Simulation summary

Within OFR2, FeNi2ZnN (space group P4/mmm) is found to have a formation energy of -0.21 eV per atom. MgBa₂H₆ (space group #225) was studied in vdW-DF3-opt2, where its formation energy equals -0.53 eV per atom. Y2CuAl (space group Fm-3m) was studied in DFT-HSE06 (remark: doubtful: it includes the strain energy of another functional's geometry), where its formation energy equals -0.38 eV per atom. InScN₂ (space group #59) was studied in TPSS, where its formation energy equals -0.87 eV per atom. SnCsF₃ (space group #161) was studied in r2SCAN+SOC, where its formation energy equals -2.67 eV per atom. Ag₃ScSr₂ (space group #123) was studied in WC, where its formation energy equals -0.23 eV per atom. Within PET-OMAD-S (machine-learned potential), Pd₂IrMg₆ (space group #164) is found to have a formation energy of -0.37 eV per atom. Ag2WTe4 (space group I-42m) was studied in rev-vdW-DF2, where its formation energy equals 0.10 eV per atom. Within PET-OMAD-S (machine-learned potential), Al₄PAsSb₂ (space group #160) is found to have a formation energy of -0.25 eV per atom. Within DFT-r2SCAN, B₂CTe (space group #122) is found to have a formation energy of 0.46 eV per atom. Within r2SCAN+SOC, K2Pb2S3 (space group C2/m) is found to have a formation energy of -0.88 eV per atom. Within DFT-r2SCAN, CuAu₇ (space group #225) is found to have a formation energy of 0.00 eV per atom. Ag₂B₂SeTe₃ (space group #5) was studied in mBEEF (remark: doubtful: it includes the strain energy of another functional's geometry), where its formation energy equals 0.06 eV per atom. Within vdW-DF3-opt2, VZrTa₂N₄ (space group #99) (remark: not the ground state; doubtful: it includes the strain energy of another functional's geometry) is found to have a formation energy of -1.30 eV per atom. Within r2SCAN+rVV10, W₂HfN₂ (space group #71) is found to have a formation energy of -0.71 eV per atom. Ga5AlN5As (space group P3m1) was studied in DFT-PBEsol, where its formation energy equals -0.41 eV per atom. AlPtY (space group #189) was studied in TM, where its formation energy equals -1.04 eV per atom. GaCuPd₄P (space group #123) was studied in PET-OMat-S (machine-learned potential), where its formation energy equals -0.48 eV per atom. ZrTi₄C₄ (space group #87) was studied in MACE-MPA-0 (machine-learned potential), where its formation energy equals -0.83 eV per atom. ZnAs₂Te (space group #160) was studied in r2SCAN+D3(BJ), where its formation energy equals -0.11 eV per atom. Within TPSS, Al₄La (space group #139) (remark: doubtful: it includes the strain energy of another functional's geometry) is found to have a formation energy of -0.33 eV per atom. Experiment gives Al4La (phase not stated) a formation enthalpy of -42.2 kcal/mol, or -0.366 eV/atom (298 K). LuTlSSe (space group P-6m2) was studied in DFT-PBEsol, where its formation energy equals -1.38 eV per atom. Within rev-vdW-DF2, ZnZr₂ScN (space group #123) is found to have a formation energy of -0.97 eV per atom. AuCaSr₃ (space group #221) was studied in DFT-PBEsol, where its formation energy equals -0.28 eV per atom. Within vdW-DF-C09, CaKI₃ (space group #63) is found to have a formation energy of -2.09 eV per atom. Within DFT-PBEsol, Nb2Ni2GeSi (space group P4mm) is found to have a formation energy of -0.64 eV per atom. Within PET-MAD-S 1.6 (machine-learned potential), In₂C₃N₆ (space group #167) is found to have a formation energy of -0.10 eV per atom. Ru2Al (space group P-3m1) was studied in DFT-PBEsol (remark: not the ground state), where its formation energy equals -0.24 eV per atom. Within PET-OMat-S (machine-learned potential), Zn₃SiGe₂P₆ (space group #5) is found to have a formation energy of -0.23 eV per atom. Within r2SCAN+rVV10, Al₂AgLiSe₄ (space group #121) is found to have a formation energy of -0.96 eV per atom. Within RPA@r2SCAN, TaRu2Ti (space group Fm-3m) is found to have a formation energy of -0.54 eV per atom. Within rSCAN, Pd₅ScSi (space group #123) (remark: doubtful: it includes the strain energy of another functional's geometry) is found to have a formation energy of -0.84 eV per atom.